Formula; Symmetry; System; Theory; Computed energy gap [eV]
β-strontium carbodiimide; -; -; r²SCAN; 3.55
NbO(SeO3)F; P1; -; r2SCAN+rVV10; 3.55
PtWCl₆; C2/m; -; HSE06+D3; 1.32
Cd₃TeSe₂; Fdd2; -; HSE; 1.44
Al3Sn2F17; Cm; -; HSE; 6.33
Sc3In3N2O2F20; P1; start: r²SCAN; GW (G0W0 from r2SCAN); 7.27
Nb2MoZn6; I4/mmm; -; r²SCAN; 0.00
CaAlF₅ (calcium pentafluoroaluminate); Cmcm; -; HSE; 8.79